First-principles data

1. gas-phase dissociative ionization e⁻ + CrCp(NH2) → Cr(NH2)⁺ + Cp + 2 e⁻: PBE0-D3(BJ)//ωB97X-D3(BJ) (remark: not checked against measurements) reaction threshold energy from thermochemistry at 0 K 10.35 eV
2. dissociative (e,2e) reaction of gas-phase MoCl5(NiPr2) leading to neutral MoCl4(NiPr2) and the Cl⁺ ion: PBE0-D3(BJ)//ωB97X-D3(BJ) (remark: not checked against measurements) reaction threshold energy from thermochemistry at 0 K 14.01 eV
3. the gas-phase dissociative ionization e⁻ + YCl2(NEt2) → YCl(NEt2)⁺ (rearranged) + Cl + 2 e⁻: ωB97M-V//ωB97X-D3(BJ) (remark: not checked against measurements) reaction threshold energy from thermochemistry at 0 K 10.89 eV
4. gas-phase dissociative electron attachment e⁻ + Mg(NH2)(NHtBu) → Mg(NHtBu) + NH2⁻: r2SCAN-D4//ωB97X-D3(BJ) (remark: not checked against measurements) reaction threshold energy from thermochemistry at 0 K 2.83 eV
5. gas-phase ion-pair formation e⁻ + HfF3(NMe2) → HfF3⁻ + NMe2⁺ (rearranged) + e⁻: CCSD(T)//ωB97X-D3(BJ) (remark: not checked against measurements) reaction threshold energy from thermochemistry at 0 K 8.57 eV
6. gas-phase dissociative ionization e⁻ + CrCp(CO)2(NO) → Cr(CO)2(NO)⁺ + Cp + 2 e⁻: ωB97M-V//ωB97X-D3(BJ) (remark: not checked against measurements; far from the other functionals; the double hybrid and the other functionals disagree; a ground state's spin is unsure; spin-contaminated) reaction threshold energy from thermochemistry at 0 K 10.89 eV
7. electron-induced cleavage of a free Mn(CF3)(CO)4 molecule into neutral Mn(CO)4, the CF3⁺ fragment ion and 2 outgoing electrons: ωB97M-V//ωB97X-D3(BJ) (remark: not checked against measurements; a ground state's spin is unsure) reaction threshold energy from thermochemistry at 0 K 11.91 eV
8. gas-phase dissociative electron attachment e⁻ + MgCp(OSiMe3) → MgCp + OSiMe3⁻: PBE0-D3(BJ)//ωB97X-D3(BJ) (remark: not checked against measurements) reaction threshold energy from thermochemistry at 0 K 2.01 eV
9. gas-phase channel e⁻ + TiCl4·C4H8O → TiCl3·C4H8O + Cl⁺ + 2 e⁻, thf: tetrahydrofuran: PBE0-D3(BJ)//ωB97X-D3(BJ) (remark: not checked against measurements) reaction threshold energy from thermochemistry at 0 K 16.02 eV
10. gas-phase dissociative electron attachment e⁻ + Zr(OMe)4(NCMe) → Zr(OMe)3(NCMe)⁻ + OCH3, NCMe: acetonitrile: PBE0-D3(BJ)//ωB97X-D3(BJ) (remark: not checked against measurements) reaction threshold energy from thermochemistry at 0 K 2.41 eV
11. gas-phase ion-pair formation e⁻ + NbEtCl4 → NbEtCl3⁺ + Cl⁻ + e⁻: CCSD(T)//ωB97X-D3(BJ) (remark: not checked against measurements; some of this molecule's thresholds have a large triples correction) reaction threshold energy from thermochemistry at 0 K 6.92 eV
12. process e⁻ + Pd(OH)(Me-amd)(g) → Pd(OH)⁺(g) + Me-amd(g) + 2 e⁻, Me-amd: N,N'-dimethylacetamidinato: r2SCAN-D4//ωB97X-D3(BJ) (remark: not checked against measurements) reaction threshold energy from thermochemistry at 0 K 11.70 eV